When a Zn atom (bonded to 5 O at 1.89 to 2.20 Å) in a-InGaZnO4 (cooling rate 270 K/ps) (sample 7, generated by quenching, no defect introduced) is calculated with r²SCAN with semicore states (remark: such values missed their lab check; a learned potential made the glass), the C_Q (e²qQ/h) of ⁶⁷Zn is -6.8 MHz.